Computed values

parallel GaSe homobilayer undergoing a sliding-induced stacking transition from AbbA BccB to AbbA CaaC, strain: -4% biaxial, stacking order: bottom → top, anions: uppercase
functional: optB86b-vdW
remark: not checked against measurements
lattice constant (fixed at the lone layer's with this strain): 3.622 Å
change in the electrostatic potential step (vacuum above minus below): 40.8 mV
switchable 2D polarization (half the magnitude of the change in the vertical dipole per area): 0.181 pC/m
2D elastic constant C11 of one layer: 96.9 N/m
2D elastic constant C12 of one layer: 28.1 N/m

bilayer of PtSSe (Se-Pt-S from the bottom) on H-MoTe2 sliding from AbA BaC to AbA CbA stacking, site order bottom to top, uppercase = anion, coherently strained layers
functional: DFT-LDA
remark: not checked against measurements
lattice constant: 3.526 Å
change in the electrostatic potential step (vacuum above minus below): -44.8 mV
switchable 2D polarization (half the magnitude of the change in the vertical dipole per area): 0.198 pC/m
sliding barrier (out of AbA BaC stacking): 39.18 meV per unit cell
sliding barrier per area (out of AbA BaC stacking): 3.639 meV/Å²
sliding barrier (out of AbA CbA stacking): 7.35 meV per unit cell

a parallel bilayer of GaS sliding from AbbA BccB to AbbA CaaC stacking, under a vertical pressure of 8 GPa, sites lettered from the bottom, anions in capitals
functional: DFT-LDA
remark: not checked against measurements
lattice constant (fixed at the lone layer's): 3.532 Å
change in the electrostatic potential step (vacuum above minus below): 121.7 mV
switchable 2D polarization (half the magnitude of the change in the vertical dipole per area): 0.539 pC/m
sliding barrier: 76.33 meV per unit cell
sliding barrier per area: 7.065 meV/Å²
peak interlayer shear stress: 1730 MPa

a stack of α-In2Se3 (fourfold side up), α-In2Se3 (fourfold side down) and α-In2Se3 (fourfold side down) (bottom to top) in AcBbA CaAbC BcCaB stacking, sites lettered from the bottom, anions in capitals
functional: r2SCAN+rVV10
remark: not checked against measurements
lattice constant (fixed at the lone layer's): 4.028 Å
magnitude of the electrostatic potential step across a lone α-In2Se3 layer on this lattice: 1.364 V

bilayer of α-In2Se3-type Al2Te3, top layer fourfold side down and bottom layer fourfold side up, sliding from AcBbA BcCaB to AcBbA CaAbC stacking, stacking listed bottom to top, anions in uppercase
functional: r2SCAN+rVV10
remark: not checked against measurements
lattice constant (fixed at the lone layer's): 4.085 Å
magnitude of the electrostatic potential step across a lone α-In2Se3-type Al2Te3 layer on this lattice: 1.431 V
change in the electrostatic potential step (vacuum above minus below): 24.0 mV
switchable 2D polarization (half the magnitude of the change in the vertical dipole per area): 0.106 pC/m
interlayer binding energy: 14.62 meV/Å²
peak interlayer shear stress: 254 MPa

bilayer of ZrSSe (S-Zr-Se from the bottom) on GaSe sliding from AbbA BcA to AbbA CaB stacking, site order bottom to top, uppercase = anion, coherently strained layers
functional: DFT-LDA
remark: not checked against measurements
lattice constant: 3.683 Å
change in the electrostatic potential step (vacuum above minus below): 74.5 mV
switchable 2D polarization (half the magnitude of the change in the vertical dipole per area): 0.330 pC/m
sliding barrier (out of AbbA BcA stacking): 26.12 meV per unit cell
sliding barrier per area (out of AbbA BcA stacking): 2.223 meV/Å²
sliding barrier (out of AbbA CaB stacking): 2.89 meV per unit cell

ZrSSe(S-Zr-Se)/ZrS2 on sliding AbC AcB → AbC BaC, ZrSSe on top and its atoms listed from the bottom, site order bottom to top, uppercase = anion, coherently strained layers
functional: r2SCAN+rVV10
remark: not checked against measurements
lattice constant: 3.704 Å
biaxial strain of the ZrS2 layer: 0.74 %
biaxial strain of the ZrSSe (S-Zr-Se from the bottom) layer: -0.78 %
magnitude of the electrostatic potential step across a lone ZrSSe layer on this lattice: 0.057 V
change in the electrostatic potential step (vacuum above minus below): -38.5 mV
switchable 2D polarization (half the magnitude of the change in the vertical dipole per area): 0.171 pC/m

bilayer MoSSe along the AbA BcB → AbA CaC sliding path (bottom layer S-Mo-Se, top layer Se-Mo-S, read upward), vertical pressure P_z = 8 GPa, site labels in bottom-up order, uppercase anions
functional: optB86b-vdW
remark: not checked against measurements
lattice constant (fixed at the lone layer's): 3.225 Å
change in the electrostatic potential step (vacuum above minus below): 209.7 mV
switchable 2D polarization (half the magnitude of the change in the vertical dipole per area): 0.928 pC/m
2D elastic constant C11 of one layer: 127.1 N/m
2D elastic constant C12 of one layer: 28.4 N/m

SnSSe(Se-Sn-S)/PtSe2 on sliding AbC AcB → AbC BaC, SnSSe on top and its atoms listed from the bottom, site order bottom to top, uppercase = anion, coherently strained layers
functional: rev-vdW-DF2
remark: not checked against measurements
lattice constant: 3.734 Å
change in the electrostatic potential step (vacuum above minus below): -216.9 mV
switchable 2D polarization (half the magnitude of the change in the vertical dipole per area): 0.960 pC/m

a bilayer of GaSe-type Ga2SSe (S-Ga-Ga-Se from the bottom) on GaSe-type Ga2SSe (Se-Ga-Ga-S from the bottom) sliding from AbbA BaaB to AbbA CbbC stacking, sites lettered from the bottom, anions in capitals
functional: r2SCAN+rVV10
remark: not checked against measurements
lattice constant (fixed at the lone layer's): 3.664 Å
magnitude of the electrostatic potential step across a lone GaSe-type Ga2SSe layer on this lattice: 0.216 V
interlayer binding energy (in AbbA BaaB stacking): 15.07 meV/Å²

an α-In2Se3-type monolayer of Ga2S2Se (S-Ga-Se-Ga-S from the bottom), relaxed from a polar start, fourfold metal below and sixfold above
functional: DFT-LDA
remark: not checked against measurements
lattice constant: 3.603 Å
thickness between its outer atomic planes: 6.07 Å
height of the middle anion above the metals' mean: 0.350 Å
out-of-plane 2D polarization (positive upward): -11.93 pC/m
electrostatic potential step (vacuum above minus below): -1.347 V

6-layer WS2 stacked AbA BcB AbA BcB CaC AbA from bottom to top, stacking listed bottom to top, anions in uppercase
functional: rev-vdW-DF2
remark: not checked against measurements
lattice constant (fixed at the lone layer's): 3.170 Å
electrostatic potential step (vacuum above minus below): -183.1 mV
out-of-plane 2D polarization (positive upward): -1.621 pC/m

bilayer of BiTeCl (Te-Bi-Cl from the bottom) on BiTeCl (Cl-Bi-Te from the bottom) sliding from AcB CaB to AcB AbC stacking, stacking listed bottom to top, anions in uppercase
functional: rev-vdW-DF2
remark: not checked against measurements
lattice constant (fixed at the lone layer's): 4.250 Å
change in the electrostatic potential step (vacuum above minus below): 86.7 mV
switchable 2D polarization (half the magnitude of the change in the vertical dipole per area): 0.384 pC/m
2D elastic constant C11 of one layer: 30.3 N/m
2D elastic constant C12 of one layer: 7.5 N/m

parallel bilayer of GaSe-type AlSe on SnS2 sliding from AbC AbbA to AbC BccB stacking, site order bottom to top, uppercase = anion, coherently strained layers
functional: DFT-LDA
remark: not checked against measurements
lattice constant: 3.657 Å
change in the electrostatic potential step (vacuum above minus below): -24.9 mV
switchable 2D polarization (half the magnitude of the change in the vertical dipole per area): 0.110 pC/m
sliding barrier (out of AbC AbbA stacking): 17.17 meV per unit cell
sliding barrier per area (out of AbC AbbA stacking): 1.482 meV/Å²
sliding barrier (out of AbC BccB stacking): 16.09 meV per unit cell

a bilayer of PtSSe (Se-Pt-S from the bottom) on PtS2 sliding from AbC AcB to AbC BaC stacking, sites lettered from the bottom, anions in capitals, strained to a common lattice
functional: optB86b-vdW
remark: not checked against measurements
lattice constant: 3.582 Å
change in the electrostatic potential step (vacuum above minus below): -188.1 mV
switchable 2D polarization (half the magnitude of the change in the vertical dipole per area): 0.833 pC/m

HfSSe(Se-Hf-S)/ZrS2 on sliding AbC AcB → AbC BaC, HfSSe on top and its atoms listed from the bottom, site order bottom to top, uppercase = anion, coherently strained layers
functional: optB86b-vdW
remark: not checked against measurements
lattice constant: 3.662 Å
change in the electrostatic potential step (vacuum above minus below): -131.4 mV
switchable 2D polarization (half the magnitude of the change in the vertical dipole per area): 0.582 pC/m

an α-In2Se3-type monolayer of GaInSeTe2 (Te-Ga-Se-In-Te from the bottom), relaxed from a polar start, fourfold metal below and sixfold above
functional: DFT-LDA
remark: not checked against measurements
lattice constant: 4.107 Å
thickness between its outer atomic planes: 6.65 Å
height of the middle anion above the metals' mean: 0.362 Å
out-of-plane 2D polarization (positive upward): -9.43 pC/m
electrostatic potential step (vacuum above minus below): -1.065 V

bilayer of GaSe-type GaInSe2 (Se-In-Ga-Se from the bottom) on ZrSe2 sliding from AbC AccA to AbC BaaB stacking, site order bottom to top, uppercase = anion, coherently strained layers
functional: r2SCAN+rVV10
remark: not checked against measurements
lattice constant: 3.832 Å
biaxial strain of the ZrSe2 layer: 1.07 %
biaxial strain of the GaSe-type GaInSe2 (Se-In-Ga-Se from the bottom) layer: -1.04 %
magnitude of the electrostatic potential step across a lone GaSe-type GaInSe2 layer on this lattice: 0.293 V
change in the electrostatic potential step (vacuum above minus below): -61.8 mV
switchable 2D polarization (half the magnitude of the change in the vertical dipole per area): 0.274 pC/m

SnS2-supported SnSSe layer (Se-Sn-S bottom to top) under the AbC AbC → AbC BcA sliding transition, site order bottom to top, uppercase = anion, coherently strained layers
functional: DFT-LDA
remark: not checked against measurements
lattice constant: 3.656 Å
change in the electrostatic potential step (vacuum above minus below): -87.8 mV
switchable 2D polarization (half the magnitude of the change in the vertical dipole per area): 0.389 pC/m
sliding barrier (out of AbC AbC stacking): 34.40 meV per unit cell
sliding barrier per area (out of AbC AbC stacking): 2.971 meV/Å²
sliding barrier (out of AbC BcA stacking): 7.34 meV per unit cell